Simulation summary

With SevenNet-0 (machine-learned potential), we obtain for trigonal ordered Cd<sub>0.5</sub>Zn<sub>0.5</sub>S<sub>0.5</sub>Se<sub>0.5</sub> (space group P3m1) (+2.4% (0001) biaxial strain) a volume of 25.6 Å³ per atom.

Calculations on orthorhombic ordered Hg<sub>0.25</sub>Zn<sub>0.75</sub>Se<sub>0.5</sub>Te<sub>0.5</sub> (space group Pmm2) with HSE06@PBE yield a theoretical smallest direct gap of 1.090 eV.